Calculated properties

According to r²SCAN+rVV10, Cu8Hg3WSi4Te8Se8 (space group C2) has an E_form of -0.12 eV atom⁻¹.

According to r²SCAN, DyTiO₃Cl (space group C2/m, No. 12) (remark: 4f levels left out) has a calculated E_gap of 3.72 eV.